First-principles data

r²SCAN gives the Σ9 (114)[1-10] symmetric tilt grain boundary in CsCl-type IrAl (remark: not checked against measurements) a work of separation into two free surfaces of 4.03 J/m^2.